Computed values

crystal, symmetry, method, result
double perovskite LaMgNaO6Te, -, r²SCAN, gap slope with pressure 56.2 meV/GPa; calculated gap slope with log volume -7.38 eV; calculated least direct gap slope with log volume -7.52 eV; hydrostatic bulk modulus 131 GPa
triclinic Rb2SeSnTe2, P-1, r2SCAN+rVV10, mean electron mass 1.50 electron masses
tetragonal AlLa2Sb4, P-4m2, r2SCAN+rVV10, shear modulus 34.3 GPa; Young's modulus 86.3 GPa; Poisson ratio 0.26; density 6.40 g/cm³; hydrostatic bulk modulus 58.0 GPa; universal anisotropy index 0.57
monoclinic La4PPdTe2, P2/m, r2SCAN+rVV10, plasma frequency 1.97 eV; rms Fermi velocity 2.56 ×10⁵ m/s; resistivity times mean free path 33.8 ×10⁻¹⁶ Ω m²; lowest plasma frequency 1.43 eV; highest plasma frequency 2.34 eV; resistivity times mean free path along best axis 25.0 ×10⁻¹⁶ Ω m²
hexagonal B8Sc3Zr, P6/mmm, r²SCAN, "electrons per atom (filled shells, Sc 3d) 1.8; band centre from the Fermi level (filled shells, Sc 3d) -2.57 eV; electrons per atom (filled shells, Zr 4d) 2.9; band centre from the Fermi level (filled shells, Zr 4d) -3.08 eV; electrons per atom (filled shells, B 2p) 2.6; band centre from the Fermi level (filled shells, B 2p) -3.73 eV"
Pt2AuZn, R-3m, r²SCAN, absorption of a small sphere in water (400 to 700 nm) 22 μm²/μm³; absorption of a small sphere in water (700 to 1350 nm) 4.0 μm²/μm³
LiGe, I41/a, r²SCAN, interband ε2 (0.5 eV) 2.3; interband ε2 (0.75 eV) 8.7; interband ε2 (1 eV) 14; interband ε2 (1.25 eV) 28; interband ε2 (1.5 eV) 24; interband ε2 (2 eV) 24
FeCl3F4, P-1, r2SCAN+U+rVV10, "electrons per atom (filled shells, Fe 3d) 5.5; band centre from the Fermi level (filled shells, Fe 3d) -5.33 eV; electrons per atom (filled shells, Cl 3p) 4.6; band centre from the Fermi level (filled shells, Cl 3p) -2.95 eV; electrons per atom (filled shells, F 2p) 5.7; band centre from the Fermi level (filled shells, F 2p) -2.46 eV"